HSE06 run on germanium, Au on a lattice site, at the measured lattice, charge -2, spin 1/2, about Cs symmetry, nucleus: Au with 4 Ge at 2.42 to 2.45 Å, part of the defect, 2.45 Å from the atom with the most spin (remark: transition-metal guests' couplings missed their lab check; sensitive to the k-mesh; rough, as it's sensitive to the k-mesh; the orbital term is left out, and may be large) finished: A(¹⁹⁷Au) principal value (smallest in magnitude) = 5.96 MHz, A(¹⁹⁷Au) principal value (second largest in magnitude) = -36.5 MHz, largest-magnitude principal value of the ¹⁹⁷Au hyperfine tensor = -41.0 MHz, ¹⁹⁷Au isotropic hyperfine constant, core-polarization contribution = -8.59 MHz
HSE06 run on diamond cubic Si (Fd-3m), Au on Si's site next to interstitial Fe, charge -1, spin 2, about Cs symmetry, nucleus: Au with 4 Si at 2.32 to 2.44 Å and 1 Fe at 2.53 Å, part of the defect, 2.53 Å from the atom with the most spin (remark: transition-metal guests' couplings missed their lab check; the ground state is unsure) finished: A(¹⁹⁷Au) principal value (smallest in magnitude) = -2.56 MHz, A(¹⁹⁷Au) principal value (second largest in magnitude) = 3.03 MHz, largest-magnitude principal value of the ¹⁹⁷Au hyperfine tensor = -6.24 MHz, ¹⁹⁷Au isotropic hyperfine constant, core-polarization contribution = -0.59 MHz